KNa3S4O10 (space group Pm, No. 6) | BLYP | electron effective mass m*: 1.80 m₀
YZrZn6 (space group P-6m2, No. 187) | MACE-MPA-0 (machine-learned potential) | C44: 41.25 GPa | Poisson's ratio from the Hill-averaged bulk and shear moduli: 0.320 | longitudinal sound velocity vl (polycrystalline): 4.138 km s⁻¹ | shear sound speed (polycrystalline): 2.128 km s⁻¹ | elastic Debye temperature θD: 273.0 K